DFT results

Cs$_2$KGaCl$_6$ [F-43m, no. 216] / PBE+D4 (remark: doubtful: it includes the strain energy of another functional's geometry) / enthalpy of mixing ΔH$_{mix}$ from the Fm-3m end members Cs$_3$GaCl$_6$ and K$_3$GaCl$_6$ 37.03 meV per atom